| Formula | Space group | Method | CuCl–CuBr mixing energy (F-43m endmembers as reference) [meV/atom] |
|---|---|---|---|
| Cu$_{2}$BrCl | P-4m2 | PBE+SOC | 4.003 |